HfO2, tetragonal, S.G. P42/nmc, 12.5% of cation sites occupied by Ce, clamped to the polar phase's (111) plane at 0% biaxial strain, in its own lowest orientation, one quasi-random Hf28Ce4O64 cell by r2SCAN (remark: the same calculation in r2SCAN+rVV10 missed its lab check; the tetragonal cell is distorted, and is tetragonal only on average) => mean static permittivity (at fixed strain) 27.7, static permittivity normal to the film (at fixed strain, with its fourfold axis at about 55° to the film's normal) 27.6, lowest principal static permittivity (at fixed strain) 24.4, middle principal static permittivity (at fixed strain) 27.0, highest principal static permittivity (at fixed strain) 31.6
gas-phase electron-impact dissociative ionization MnH(CO)5 + e⁻ → H⁺ + Mn(CO)5 + 2e⁻ by ωB97M-V//ωB97X-D3(BJ) (remark: not checked against measurements) => thermochemical threshold energy at 0 K 16.33 eV
thermal ALD of Ir on Ir(211) from IrF6, then CH3OH, doses: 10 Pa for 2 s then 100 Pa for 10 s, with 5 s purges by a mean-field microkinetic model on r2SCAN+rVV10//rev-vdW-DF2 (worse than guessing on published processes) (remark: this model missed its lab check; every site acts as a step edge in the model; no growth of Ir, with solid C favoured; that may be false, as this functional puts deposition too far uphill) => net Ir growth per cycle (100 °C) 0.00 atoms/nm²
oxygen-doped wurtzite AlN (6.25% of the anion sites) with 2.08% compensating cation vacancies, (0001) film at +1% biaxial strain, Al47N45O3 cell by PBEsol (remark: not checked against measurements) => longitudinal sound speed along c at open circuit 10.35 km/s
bare W(110) substrate, ordered monolayer of the amine C12H27N (R-NH2 → RNH2*, R = dodecyl), 4.72 molecules per nm², 1 per cell by rev-vdW-DF2 (remark: not checked against measurements) => reaction energy per molecule (from the uncoated surface and the gas, negative if favourable) -2.06 eV, reaction energy per area (from the uncoated surface and the gas, negative if favourable) -9.7 eV/nm², work function of the uncoated surface 5.07 eV
a-InGaZnO (In:Ga:Zn = 1:4:1), O atom (neighbours Zn at 1.94 Å (which has 4 O), In at 2.04 Å (5 O), In at 2.11 Å (6 O); 2.64 Å from the defect) at interstitial H (charge -1; as H on metal; nearest metals Ga at 1.6 Å, Ga at 2.9 Å, Ga at 3.1 Å, In at 3.2 Å and In at 3.2 Å) by HSE06 ΔSCF on r2SCAN geometries (remark: not checked against measurements; a learned potential made the glass; usually not the lowest form at this charge; includes a lasting rearrangement of the glass; without the cell's charged background, about 0.2 eV higher per unit of positive charge) => core-level O 1s binding-energy shift (relative to its element's mean in the defect-free film) -0.81 eV
hcp Ru(0001) / 7.3 Cl atoms per nm² / CsCl-type NiAl(110) junction, listed from the bottom up, matched at 13:7 surface cells, strained by up to 1.1%, close-packed rows parallel by PBEsol (remark: the same calculation in r2SCAN missed its lab check; an idealized interface; the parted faces rebuild; a lower structure may exist) => work of separation (at the weakest cut) 1.20 J/m²
adsorbate-free Rh(111), C atom (bonded to H and 2 C, and to Rh of the surface; C-C 1.47 to 1.50 Å, C-surface Rh 2.09 Å) of intact adsorbed Ru(EtCp)2, coverage 1.01 per nm² by r2SCAN ΔSCF on r2SCAN+rVV10 geometries (remark: its lab check passed, but had no case like this; partly dissociated, with a bond stretched by over 18%) => core-level C 1s binding energy (from the Fermi level, calibrated to one measured line) 283.60 eV